| Formula | Symmetry | Theory | Total magnetic moment per atom [Bohr magnetons per atom] |
|---|---|---|---|
| Hg2Nb3TeS6 | P-62m | r²SCAN | 0.00 |
| TiZr5O2 | Pmm2, orthorhombic | PBEsol | 0.00 |